Computed values

| formula | theory | remark | result |
|---|---|---|---|
| gaseous NiCl2(NH3) | r2SCAN-D4//PBE0-D3(BJ) | - | broken-symmetry (BS) singlet energy referenced to the triplet 43.4 kJ mol⁻¹ |
| gaseous MoOI2 | ωB97M-V//PBE0-D3(BJ) | - | energy of the broken-symmetry singlet relative to the triplet 27.2 kJ/mol |
| gaseous PtCl2 | ωB97M-V//PBE0-D3(BJ) | spin-orbit coupling is treated only roughly | broken-symmetry (BS) singlet energy referenced to the triplet 27.5 kJ mol⁻¹ |
| gaseous WHCl3 | ωB97M(2)//PBE0-D3(BJ) | - | broken-symmetry (BS) singlet energy referenced to the triplet 32.5 kJ mol⁻¹ |